When H-terminated Ge(100)-(2×1), one H per dimer atom, with 2.3 HCl per nm² adsorbed (1.28 nm² surface cell) is calculated with r2SCAN+rVV10 (remark: a rebuilt layer, which a real surface needn't reach; from a provisional projection), the ICOHP_avg,before of retained Ge–Ge back bonds for surface Ge that ends up bonded to 1 added Cl is -5.16 eV and the average back-bond ICOHP to Ge after surface modification (unbroken bonds, surface Ge with 1 added Cl) is -5.28 eV.

When the initially bare rutile GeO₂(110) surface at HBr coverage of 3.7 nm⁻² (1.07 nm² surface cell) is calculated with r2SCAN+rVV10 (remark: from a provisional projection; sensitive to the slab's thickness), the initial mean ICOHP of intact O–Ge backbonds, surface O later bonded to 1 added H is -7.64 eV and the avg. ICOHP (O–Ge back bonds, intact), after modification, surface O bound to 1 added H is -5.29 eV.